formula; method; result
CH3F adsorbed on Si-terminated PtSi(011) (axes b < a < c); rev-vdW-DF2; "C–H bond distance in the adsorbate 1.10 Å; C–F bond distance in the adsorbate 1.41 Å"
RuO(C2H5)F3 adsorbed on the Ru (0001) facet; rev-vdW-DF2; "C–H bond distance in the adsorbate 1.22 Å; C-C bond length of the adsorbed species 1.52 Å; longest Ru-F bond length in the adsorbate 2.35 Å; Ru–O bond distance in the adsorbate 2.09 Å"